First-principles data

Formula, Space group, Case, Theory, EA [eV]
GdAlO3 perovskite, Pnma, "(100) surface, ending in 2 O over Gd, Al2O2, Gd, 2 O, 2 O, Gd and Al2O, from the bulk band edges", HSE06, 0.89